{"formula": "monoclinic HfO2", "sg": "P21/c", "case": "Br on O's site, charge +2, spin 1/2, on the O site with 3 Hf at a mean 2.08 Å, about C1 symmetry, nucleus: O with 3 Hf at 2.08 to 2.14 Å, 5.29 Å from the atom with the most spin", "xc": "PBEsol on HSE06 geometries", "remark": "this charge is never the stable one", "¹⁷O isotropic hyperfine coupling constant [MHz]": -4.02, "anisotropic ¹⁷O hyperfine coupling constant b (A∥ = a + 2b) [MHz]": -4.77, "¹⁷O quadrupolar coupling constant CQ [MHz]": 1.96, "Voronoi atomic spin population ρ [electrons]": 0.032}
{"formula": "α-Al2O3", "sg": "No. 167", "case": "Y–Mg complex (YAl–MgAl), charge +2, spin 3/2, about C1 symmetry, nucleus: O with 4 Al at 1.88 to 2.06 Å, 2.43 Å from the atom with the most spin", "xc": "HSE06", "¹⁷O isotropic hyperfine coupling constant [MHz]": -8.70, "anisotropic ¹⁷O hyperfine coupling constant b (A∥ = a + 2b) [MHz]": -10.7, "¹⁷O quadrupolar coupling constant CQ [MHz]": -1.59, "electric field gradient asymmetry parameter": 0.74, "Voronoi atomic spin population ρ [electrons]": 0.187, "integrated s spin density inside the atomic PAW sphere [electrons]": 0.005}